DFT-r2SCAN predicts that FeZrF$_{6}$ [P4/mmm, no. 123] (P4/mmm order with 33% unlike pairs) has an average volume per atom of 17 Å³/atom.